Simulation summary

tetragonal Ni12In2AlGa (I4/mmm) | SevenNet-l3i5 (machine-learned potential) | V/N 12.2 Å^3/atom
Cu5HF4 (R-3m) | BEEF-vdW | N(E) within ~0.2 eV of E_F 0.379 states/eV per atom
rhombohedral Hf2GaC (R3m), at a pressure of 2 GPa | r2SCAN+SOC | V/N 16.0 Å^3/atom
rhombohedral CrMo2C2 (R-3m) | SevenNet-l3i5 (machine-learned potential) | formation energy per atom -0.05 eV per atom
NiAgPt (Imma), at 4.5 GPa | r2SCAN meta-GGA | magnetic moment 0.30 μ_B/atom
hcp magnesium, (0001) plane strained biaxially by +2% | DFT (PBEsol) (remark: doubtful: the k-mesh, or the interpolation on it, may be too coarse) | lowest zone-centre optic mode frequency (negative when imaginary) 130.1 cm^-1
orthorhombic BeHgZn3S5 (Imm2) | r2SCAN meta-GGA | hole conductivity effective mass (directional harmonic mean) 0.458 m_0
LiCN (Pnma) | TM (remark: doubtful) | hole conductivity effective mass (directional harmonic mean) 5.206 m_0
cubic CrFe3Te4 (P-43m), (001) plane strained biaxially by -3% | DFT (PBEsol) | crystal density 6.975 g/cm³ | ⟨d_NN⟩ 2.476 angstrom | shortest Te–X distance (X in the first shell) 2.456 angstrom | first-shell Te bond distance (max.) 2.568 angstrom | ε_⊥ (normal to the (001) plane) 2.446 %
monoclinic V2InO6 (C2/m) | DFT (PBEsol) | N(E) within ~0.2 eV of E_F 0.376 states/eV per atom | spin polarization P close to the Fermi level 88.45 % | maximum spin magnetic moment on a single atom 0.499 Bohr magnetons
monoclinic KLiMnO2 (C2/m), ferromagnetic (010) planes stacked antiferromagnetically | r2SCAN meta-GGA | V/N 13.5 Å^3/atom
rhombohedral Ti2V3Rh (R-3m) | r2SCAN meta-GGA | N(E) within ~0.2 eV of E_F 0.542 states/eV per atom | Hill shear modulus 73.58 GPa | polycrystalline Young's modulus (Hill) 194.9 GPa | elastic stiffness constant C11 262.8 GPa | elastic stiffness constant C12 125.0 GPa | elastic stiffness constant C13 149.0 GPa
W3Co2Al3 (P-62m), +1.2% biaxial strain in the (11-20) plane | r2SCAN+SOC | N(E) within ~0.2 eV of E_F 0.586 states/eV per atom | strain energy 3.784 meV atom⁻¹ | direction-averaged in-plane stress σ_ip (positive for tension) 3.635 GPa
monoclinic SrMg5Pb2O (Cm) | DFT (PBEsol) | formation energy per atom -0.62 eV per atom
tetragonal CrFe2Al (P4/mmm) | TPSS | N(E) within ~0.2 eV of E_F 1.092 states/eV per atom | average electron speed at the Fermi level 1.970 10⁵ m/s
orthorhombic Cu4CdHgCl8 (Amm2), same cell size and shape as Cu4CdHgBr8 | ωB97X | calculated minimum direct band gap 6.793 eV
orthorhombic FeIrNiAl (Pmmm) | PET-OMat-S (machine-learned potential) | bulk modulus 188 GPa
rhombohedral Ca4Ag3Ge (R-3m) | r2SCAN meta-GGA | lattice parameter a 5.158 angstrom | c lattice constant 25.65 angstrom | crystal density 4.692 g/cm³ | ⟨d_NN⟩ 3.126 angstrom | shortest Ge–X distance (X in the first shell) 3.130 angstrom | first-shell Ge bond distance (max.) 3.141 angstrom
orthorhombic C4H16Cl6N2Pt (Immm) | r2SCANh | calculated band gap 3.41 eV
monoclinic C8H6Te2 (P21/c), at a pressure of 1.5 GPa | r2SCAN+D3(BJ) | V/N 12.1 Å^3/atom
trigonal iridium(III) iodide (P-31m) | rVV10 | elastic stiffness constant C11 58.88 GPa | elastic stiffness constant C12 19.93 GPa | elastic stiffness constant C13 7.48 GPa | elastic stiffness constant C33 22.93 GPa | elastic stiffness constant C44 -0.04 GPa
rhombohedral IrAlF6 (R-3) | vdW-DF3-opt1 | V/N 11.1 Å^3/atom
Cu3AgSn5 (I-4m2) | PET-OMAD-S (machine-learned potential) | elastic stiffness constant C44 16.56 GPa | Hill-averaged Poisson ratio 0.370 | longitudinal sound velocity v_l (polycrystalline) 3.545 km s⁻¹ | aggregate shear-wave velocity V_S 1.612 km s⁻¹ | Debye temperature from elastic constants 197.6 K
monoclinic C4H8N2O4 (C2/m), applied [100]–[010] shear of +3.6% | r2SCAN+D3(BJ) (remark: doubtful) | CBM effective mass 1.81 m_0
trigonal Ba2SnTe3 (P-3m1) | PET-OMat-S (machine-learned potential) | bulk modulus 31 GPa
tetragonal NbMnGa (I4mm) | DFT (PBEsol) (remark: doubtful) | magnetic moment 0.07 μ_B/atom
Na2YScTe4 (P2/m) | MACE-MPA-0 (machine-learned potential) | V/N 30.9 Å^3/atom
tetragonal CrAl4 (I4/m), ferromagnetic (110) planes stacked antiferromagnetically | RPA@PBEsol (remark: doubtful: it includes the strain energy of another functional's geometry) | energy relative to the FM-initialized state 6.33 meV per Cr atom
orthorhombic LaPdInGa2 (Imm2), (100) plane strained biaxially by +3% | SevenNet-l3i5 (machine-learned potential) | strain energy 9.496 meV atom⁻¹ | direction-averaged in-plane stress σ_ip (positive for tension) 2.277 GPa
tetragonal AgCuHgGeTe4 (I-4), uniaxial strain ε = +1.6% along [110] | B3LYP | calculated minimum direct band gap 0.422 eV
tetragonal Cs5AuO2Se (P4/mmm) | r2SCAN meta-GGA | formation energy per atom -1.20 eV per atom
indium nitride | GFN1-xTB (tight binding) | ΔE relative to R3m 5.81 meV atom⁻¹